Simulation summary

formula & symmetry & case & theory & remark & result \\
\hline
amorphous HfO$_2$ surface at a coverage of 6.7 OH per nm² & - & Si atom (bonded to 3 H and N) of intact adsorbed SiH3(NEt2), at a coverage of 0.84/nm² & HSE06 ΔSCF on r2SCAN+rVV10 geometries & not checked against measurements; one small patch, and a learned potential made the glass & core-level Si 2p3/2 binding-energy shift (relative to Si bonded to 3 H and N in gaseous SiH3(NEt2)) -0.80 eV \\
the reaction Ru(C2H5)Cp(CO)2* + O* → Ru(CH3CH)Cp(CO)2* + OH* on Ru(10-11) & - & - & harmonic transition-state theory on optB88-vdW//rev-vdW-DF2 & the same calculation in rev-vdW-DF2 missed its lab check on barriers; the barrier may be far too high, as the path may not begin at the reactant's lowest pose & log10 k$_{fwd}$ (s⁻¹ per site, unit coverages) at 200 °C -3.9; log10 k$_{fwd}$ (s⁻¹ per site, unit coverages) at 300 °C -0.9; log10 k$_{fwd}$ (s⁻¹ per site, unit coverages) at 400 °C 1.2 \\
beta-Ga$_2$O$_3$ & #12 & (Be$_{Ga}$–Si$_{Ga}$) defect complex, charge 0, at a 4-fold site of Ga, C1 symmetry, local vibrational mode: the 2nd highest of 4 & r2SCAN & - & fraction of the mode's kinetic energy on one O atom 1.65 Å from the defect Si atom 0.37; fraction of the mode's kinetic energy localized on the defect's Si atom 0.34; fraction of the mode's kinetic energy on one O atom 1.67 Å from the defect Si atom 0.10; fraction of the mode's kinetic energy on one O atom 1.64 Å from the defect Si atom 0.03 \\
cubic PtAl$_2$ & #225 & vacancy-assisted K migration, Al-site substitutional–vacancy pair, vacancy also on the Al site & r2SCAN & - & Bader atomic charge of potassium in the transition-state configuration 0.71 e; K magnetic moment at the saddle point 0 μB; transition-state relaxation volume 9.9 Å^3; minimum K-Pt distance at the transition state 2.91 Å; minimum K-Al distance at the transition state 3.20 Å \\
clean (0001) surface of β-Si$_3$N$_4$ & - & N atom (bonded to C and W, and to Si of the surface) of intact adsorbed W(NtBu)2(NMe2)2, at a coverage of 0.67/nm² & r2SCAN ΔSCF on r2SCAN+rVV10 geometries & its lab check passed, but had no case like this; the surface is metastable, as it has a lower form; partly dissociated, with a bond stretched by over 18%; less sure, as electrons probably drifted into a level that the hole pulls down & N 1s binding energy (referenced to the vacuum level of the adsorbate-free surface, calibrated to one measured line) 402.76 eV; N 1s BE shift from the substrate signal 0.13 eV; final-state relaxation term in BE(N 1s) − BE(substrate N 1s) -0.68 eV \\
Ni_n cluster (n = 5) on silylated α-cristobalite SiO$_2$(101) (OSiMe3 coverage 2.4 nm⁻², OH coverage 2.4 nm⁻²) & - & lowest-energy isomer identified, without surface reaction & rev-vdW-DF2 & the same calculation in r2SCAN+rVV10 missed its lab check; may include a change of the surface itself; an atom lies within the surface; rests on an intact structure that is metastable against reacting with the surface & E$_{form}$ per atom (vs. bulk metal) 2.15 eV; energy required to break up into separate 3- and 2-atom clusters on the surface 2.40 eV \\
gas-phase reaction Ru(C2H5)Cp(CO)2 + Si(O)(OSiH3)2 → Ru(OSi(OSiH3)2(CH2CH3))Cp(CO)2 & - & second reactant: a molecular model of a silanone, which is an Si=O; surface modeled: silica & transition-state theory with Eckart tunneling on ωB97M-V//ωB97X-D3(BJ) & not checked against measurements; overstated, as the saddle lies below the reactants & log10 k$_{HPL}$ at 100 °C (k in cm³/molecule/s) -16.1; log10 k$_{HPL}$ at 200 °C (k in cm³/molecule/s) -16.2; log10 k$_{HPL}$ at 300 °C (k in cm³/molecule/s) -16.2; log10 k$_{HPL}$ at 400 °C (k in cm³/molecule/s) -16.2 \\
Ir(111), with a quarter layer of O in fcc hollows (2×2) & - & band of the symmetric C-H stretch of CH3 bonded to Pt (3 modes per cell) at the reacting site after the step Pt(MeCp)Me3 → C9H15Pt* + H* (Pt(MeCp)Me3 dissociates at a C-H bond of the ring's methyl), 1.0 nm² cell & PBEsol & not checked against measurements; the product may have lower forms & IR intensity per cell from the dynamic dipole normal to the surface 27 km/mol \\
a-GaZnO (Ga:Zn = 1:1) & - & Zn atom (bonded to 4 O; 2.44 Å from the defect) at interstitial H (charge +1; as a hydroxyl; nearest metals Ga at 2.3 Å, Zn at 2.4 Å, Zn at 2.5 Å, Ga at 2.7 Å and Ga at 2.8 Å) & LAK on r2SCAN geometries & such values missed their lab check; a learned potential made the glass & ⁶⁷Zn quadrupolar coupling constant C_Q 24.3 MHz \\
hcp-Ru/rock-salt-TaN/hcp-Ru stack with (0001) electrodes and an 7-atomic-layer, N-terminated TaN(111) barrier & - & lowest layer named first, shared in-plane supercell holding 4:3:4 surface cells, peak strain 0.3%, angle between close-packed rows across the lower interface 30°, across the upper 30° & r2SCAN & an idealized interface; a layer is distorted or partly rebuilt & areal Bader charge density of the bottom Ru -4.1 e/nm²; net Bader charge of the TaN normalised by interface area 8.2 e/nm²; net charge per unit area of the top Ru from Bader analysis -4.1 e/nm² \\
HfZrO4 & Pc & La on Zr's site next to W on Hf's site, polar orthorhombic phase, Hf and Zr in alternate (001) planes, charge 0, spin 1/2, about C1 symmetry, nucleus: O with 1 W at 2.09 Å, 2 Zr at 2.15 to 2.37 Å and 1 Hf at 2.22 Å, 2.09 Å from the atom with the most spin & PBEsol on HSE06 geometries & - & isotropic ¹⁷O HFCC 1.11 MHz; A$_{dip}$(¹⁷O) (A∥ = A$_{iso}$ + 2A_dip) -4.53 MHz; C$_Q$(¹⁷O) -2.00 MHz; local spin population from Voronoi analysis 0.042 electrons \\
H-terminated Si(110) (one H per surface Si) after addition of 1.6 HF per nm² & - & recoil ejection of F from the surface, kick along the outward normal to the F atom, which has 1 F-Si bond to the surface and is outermost, 1.25 nm² cell at 0 K, one trajectory after a recoil of 5.33 eV, the departing fragment being the kicked atoms with any ligands that hung on them, less any that have broken away & r2SCAN molecular dynamics & may be off, as the trajectory didn't conserve energy well & restoring force on the departing fragment at 7.59 fs 3.53 eV/Å; restoring force on the departing fragment at 16.38 fs 3.98 eV/Å; restoring force on the departing fragment at 31.38 fs 4.32 eV/Å; restoring force on the departing fragment at 62.88 fs 3.42 eV/Å; restoring force on the departing fragment at 109.38 fs 3.33 eV/Å; restoring force on the departing fragment at 158.88 fs 3.42 eV/Å \\
InP & - & (N$_{P}$–O$_{P}$) defect complex, charge 0, spin 1/2, about Cs symmetry, nucleus: In with 4 P at 2.56 Å, 4.25 Å from the atom with the most spin, mean of 2 alike & PBEsol on HSE06 geometries & - & local spin population from Voronoi analysis 0.014 electrons \\
a-InGaO (In:Ga = 2:1) & - & O atom (bonded to 2 In and 1 Ga at 1.86 to 2.07 Å), pristine, quenched model 8 & LAK on r2SCAN geometries & such values missed their lab check; a learned potential made the glass & C_Q (e²qQ/h) of ¹⁷O 5.05 MHz \\
a-InZnO (In:Zn = 1:2) & - & O atom (bonded to 2 In and 2 Zn; 2.82 Å from the defect) at interstitial H (charge -1; as H on metal; nearest metals In at 1.8 Å, Zn at 1.9 Å, Zn at 2.1 Å, In at 2.9 Å and In at 2.9 Å) & r2SCAN & not checked against measurements; a learned potential made the glass; usually not the lowest form at this charge; without the cell's charged background, about 0.2 eV higher per unit of positive charge; with the core hole its sign may differ & initial-state O 1s binding energy relative to the average for oxygen in the defect-free film 0.03 eV; O 1s binding energy shift in the initial-state approximation, relative to the same atom without the defect 0.10 eV \\
a-GaZnO (Ga:Zn = 5:1) & - & Ga atom (bonded to 4 O; 3.72 Å from the defect) at interstitial H (charge +1; as a hydroxyl; nearest metals Ga at 2.4 Å, Ga at 2.5 Å, Ga at 2.5 Å, Zn at 3.0 Å and Ga at 3.1 Å) & r2SCAN & such values missed their lab check; a learned potential made the glass & ⁷¹Ga quadrupolar coupling constant C_Q -11.7 MHz; EFG asymmetry parameter η 0.32 \\